Calculated properties

* O on N's site in a stack of amorphous HfO2 between TaN(001) electrodes with 4.8 more O per nm², 0.9 Å from the electrode's outer plane at interface 1, at a site bonded to 1 Hf + 5 Ta, 8.0×10¹³ per cm²: hybrid DFT (HSE06) (remark: one site in one model; only its sign was checked against measurements) shift of the electron barrier (positive if the effective work function rises) -0.02 eV
* Cl on N's site in a stack of monoclinic ZrO2(010) between TiN(001) electrodes with 5.5 more O per nm², in the electrode's outer plane at interface 1, at a site bonded to 5 Ti, 9.2×10¹³ per cm²: LAK (remark: one site in one model; includes a wider rearrangement of the stack; another form of the defect shifts it differently; only its sign was checked against measurements) shift of the electron barrier (positive if the effective work function rises) -0.09 eV